DFT results

According to r2SCAN+rVV10, a polar o-phase (Pca21) Hf0.5Zr0.5O2 (101) film with 8 layers of metal ions and vacuum on both sides (c as the polar axis, Hf and Zr alternating plane by plane, 3 O removed from each face of the 37 Å² slab cell with 2 F added for each one) (remark: not checked against measurements; it may have no barrier to the lower form; only metastable) has a vacuum level at the polarization's positive face minus that at its negative face of -1.36 eV.